Compound  Case  Functional  Remark  Result
amorphous Al<sub>2</sub>O<sub>3</sub> sandwiched between TaN(001) electrodes with 4.8 additional O atoms/nm²  Al atom (bonded to 4 O at 1.74 to 1.82 Å; 3.0 Å into the amorphous Al2O3 from the electrode's outer plane) in a stack  PBEsol ΔSCF on r2SCAN geometries  atoms' shifts narrowly missed their lab check; one small model of the interface; the stack has a lower, rebuilt form; the oxide's binding energies are probably too high  XPS binding energy of Al 2p with respect to the Fermi level, calibrated to a single experimental line 75.56 eV
amorphous Al<sub>2</sub>O<sub>3</sub> sandwiched between TiN(001) electrodes with 5.2 additional O atoms/nm²  Al atom (bonded to 5 O at 1.75 to 1.99 Å; 4.0 Å into the amorphous Al2O3 from the electrode's outer plane) in a stack  r2SCAN ΔSCF  atoms' shifts narrowly missed their lab check; one small model of the interface; the stack has a lower, rebuilt form; the oxide's binding energies are probably too high  XPS binding energy of Al 2p with respect to the Fermi level, calibrated to a single experimental line 74.10 eV
Ti<sub>3</sub>AlC(001)–amorphous HfO<sub>2</sub>–Ti<sub>3</sub>AlC(001) junction  Al atom (bonded to 1 O at 1.85 Å and 7 Ti at 2.85 to 3.22 Å; in the electrode's outer plane) in a stack  PBEsol ΔSCF on r2SCAN geometries  atoms' shifts narrowly missed their lab check; one small model of the interface; the stack's own moments are left out  XPS binding energy of Al 2p with respect to the Fermi level, calibrated to a single experimental line 73.15 eV
Al2O3 on Ga-terminated GaAs(001)  mean line of the regular Al atoms inside the amorphous Al2O3 in a stack  PBEsol ΔSCF on HSE06 geometries  one small model of the interface  Al 2p core-level binding energy with respect to the valence band maximum of GaAs, calibrated against one experimental line 75.04 eV
Al<sub>2</sub>O<sub>3</sub>/SiO<sub>2</sub> gate stack on Si(001)  mean line of the regular Al atoms inside the amorphous Al2O3 in a stack  r2SCAN ΔSCF on HSE06 geometries  one small model of the interface  binding energy of the aluminum 2p core level with respect to the top of the silicon valence band, calibrated on one measured line 75.52 eV
In<sub>0.5</sub>Ga<sub>0.5</sub>As(110)–Al<sub>2</sub>O<sub>3</sub> interface structure  mean line of the regular Al atoms inside the amorphous Al2O3 in a stack  r2SCAN ΔSCF on HSE06 geometries  one small model of the interface; the alloy is an ordered stand-in  Al 2p core-level binding energy with respect to the valence band maximum of In<sub>0.5</sub>Ga<sub>0.5</sub>As, calibrated against one experimental line 75.69 eV
GaN(0001)–Al<sub>2</sub>O<sub>3</sub> interface structure  mean line of the regular Al atoms inside the amorphous Al2O3 in a stack  PBEsol ΔSCF on HSE06 geometries  one small model of the interface; the glass has partly ordered  Al 2p core-level binding energy with respect to the valence band maximum of GaN, calibrated against one experimental line 73.71 eV
Mo(110)–amorphous Al<sub>2</sub>O<sub>3</sub>–Mo(110) junction with O added at an areal density of 6.2 nm⁻²  Al atom (bonded to 4 O at 1.77 to 1.82 Å; 2.1 Å from the defect's centre; 2.5 Å into the amorphous Al2O3 from the electrode's outer plane) at an O vacancy (3.9 Å into the amorphous Al2O3 from the electrode's outer plane) in a stack  PBEsol ΔSCF on r2SCAN geometries  atoms' shifts narrowly missed their lab check; one small model of the interface; the stack has a lower, rebuilt form; includes a wider rearrangement of the stack; the oxide's binding energies are probably too high  XPS binding energy of Al 2p with respect to the Fermi level, calibrated to a single experimental line 74.82 eV
W/a-Al<sub>2</sub>O<sub>3</sub>/W junction with (110)-oriented electrodes  Al atom (bonded to 2 O at 1.80 to 1.85 Å, 3 W at 2.61 to 3.24 Å and 1 Al at 2.81 Å; 2.1 Å into the amorphous Al2O3 from the electrode's outer plane) in a stack  LAK ΔSCF on r2SCAN geometries  atoms' shifts narrowly missed their lab check; one small model of the interface; the stack has a lower, rebuilt form; the oxide's binding energies are probably too high  XPS binding energy of Al 2p with respect to the Fermi level, calibrated to a single experimental line 73.15 eV
amorphous HfO<sub>2</sub> sandwiched between TiN(001) electrodes with 5.2 additional O atoms/nm²  added Al atom (bonded to 5 O at 1.76 to 1.92 Å; 3.1 Å into the amorphous HfO2 from the electrode's outer plane) at Al on Hf's site (3.1 Å into the amorphous HfO2 from the electrode's outer plane) in a stack  PBEsol ΔSCF on r2SCAN geometries  atoms' shifts narrowly missed their lab check; one small model of the interface; the stack has a lower, rebuilt form; includes a wider rearrangement of the stack; the oxide's binding energies are probably too high  XPS binding energy of Al 2p with respect to the Fermi level, calibrated to a single experimental line 73.96 eV
amorphous Al<sub>2</sub>O<sub>3</sub> capped with amorphous ZrO<sub>2</sub>  mean line of the regular Al atoms inside the amorphous Al2O3 in a stack  PBEsol ΔSCF on HSE06 geometries  one small model of the interface  E<sub>B</sub>(Al 2p) with respect to the VBM of a-ZrO<sub>2</sub>, calibrated with a single experimental peak 72.81 eV
monoclinic HfO<sub>2</sub>(010) sandwiched between W(110) electrodes with 5.6 additional O atoms/nm²  added Al atom (bonded to 6 O at 1.89 to 2.00 Å; 3.0 Å into the monoclinic HfO2(010) from the electrode's outer plane) at Al on Hf's site (3.0 Å into the monoclinic HfO2(010) from the electrode's outer plane) in a stack  r2SCAN ΔSCF  atoms' shifts narrowly missed their lab check; one small model of the interface; the oxide's binding energies are probably too high  XPS binding energy of Al 2p with respect to the Fermi level, calibrated to a single experimental line 75.20 eV
amorphous InGa<sub>3</sub>Zn<sub>2</sub>O<sub>8</sub> capped with amorphous Al<sub>2</sub>O<sub>3</sub>  mean line of the regular Al atoms inside the amorphous Al2O3 in a stack  HSE06 ΔSCF  one small model of the interface  E<sub>B</sub>(Al 2p) with respect to the VBM of a-InGa<sub>3</sub>Zn<sub>2</sub>O<sub>8</sub>, calibrated with a single experimental peak 71.70 eV
Ru/a-Al<sub>2</sub>O<sub>3</sub>/Ru junction with (0001)-oriented electrodes  Al atom (bonded to 3 O at 1.74 to 1.86 Å and 3 Ru at 2.60 to 2.73 Å; 2.1 Å into the amorphous Al2O3 from the electrode's outer plane) in a stack  PBEsol ΔSCF on r2SCAN geometries  atoms' shifts narrowly missed their lab check; one small model of the interface; the stack has a lower, rebuilt form; the oxide's binding energies are probably too high  XPS binding energy of Al 2p with respect to the Fermi level, calibrated to a single experimental line 73.44 eV
TiN(111)/o-Hf<sub>0.5</sub>Zr<sub>0.5</sub>O<sub>2</sub>/TiN(111) capacitor with 5.6 excess O atoms/nm²  added Al atom (bonded to 3 O at 1.93 to 2.14 Å and 3 N at 2.00 to 2.04 Å; in the electrode's outer plane that the polarization points towards) at Al on Ti's site (in the electrode's outer plane that the polarization points towards) in a stack  LAK ΔSCF on r2SCAN geometries  atoms' shifts narrowly missed their lab check; one small model of the interface; the oxide has a head-to-head domain wall; the oxide's binding energies are probably too high  XPS binding energy of Al 2p with respect to the Fermi level, calibrated to a single experimental line 75.57 eV
slab of orthorhombic Hf<sub>0.5</sub>Zr<sub>0.5</sub>O<sub>2</sub> between the (001) faces of two tungsten electrodes, with a further 6.0 O atoms per square nanometre  added Al atom (bonded to 4 O at 1.80 to 1.85 Å; 3.1 Å into the orthorhombic Hf0.5Zr0.5O2 from the electrode's outer plane that the polarization points towards) at Al on Zr's site (3.1 Å into the orthorhombic Hf0.5Zr0.5O2 from the electrode's outer plane that the polarization points towards) in a stack  LAK ΔSCF on r2SCAN geometries  atoms' shifts narrowly missed their lab check; one small model of the interface; the stack has a lower, rebuilt form; the oxide's binding energies are probably too high  XPS binding energy of Al 2p with respect to the Fermi level, calibrated to a single experimental line 74.74 eV
amorphous HfO<sub>2</sub>/amorphous SiO<sub>2</sub> stack sandwiched between TiN(001) electrodes with 1.7 additional oxygen atoms/nm²  added Al atom (bonded to 1 O at 1.86 Å and 5 N at 2.02 to 2.10 Å; in the electrode's outer plane against the amorphous HfO2) at Al on Ti's site (in the electrode's outer plane against the amorphous HfO2) in a stack  LAK ΔSCF on r2SCAN geometries  atoms' shifts narrowly missed their lab check; one small model of the interface; the oxide's binding energies are probably too high  XPS binding energy of Al 2p with respect to the Fermi level, calibrated to a single experimental line 74.74 eV
Pt/a-Al<sub>2</sub>O<sub>3</sub>/Pt junction with (111)-oriented electrodes  Al atom (bonded to 4 O at 1.75 to 1.81 Å; 5.4 Å into the amorphous Al2O3 from the electrode's outer plane) in a stack  LAK ΔSCF on r2SCAN geometries  atoms' shifts narrowly missed their lab check; one small model of the interface; the oxide's binding energies are probably too high  XPS binding energy of Al 2p with respect to the Fermi level, calibrated to a single experimental line 74.48 eV
monoclinic ZrO2(010) between TiN(001) electrodes with 5.5 more O per nm²  added Al atom (bonded to 6 O at 1.82 to 2.08 Å; 2.0 Å into the monoclinic ZrO2(010) from the electrode's outer plane) at Al on N's site (2.0 Å into the monoclinic ZrO2(010) from the electrode's outer plane) in a stack  PBEsol ΔSCF on r2SCAN geometries  atoms' shifts narrowly missed their lab check; one small model of the interface; includes a wider rearrangement of the stack; atoms move off their sites; the oxide's binding energies are probably too high  XPS binding energy of Al 2p with respect to the Fermi level, calibrated to a single experimental line 74.64 eV
a-Al<sub>2</sub>O<sub>3</sub>/ZnO(11-20)  mean line of the regular Al atoms inside the amorphous Al2O3 in a stack  HSE06 ΔSCF  one small model of the interface  Al 2p core-level binding energy with respect to the valence band maximum of ZnO, calibrated against one experimental line 72.23 eV